Simulation summary

With PBEsol, we obtain for SnGeSi2O8 [P1] (remark: doubtful: the cell and its end members may not have kept one structure) an energy of mixing from GeSiO4 and SnSiO4 in the Pc structure of 5.061 meV/atom.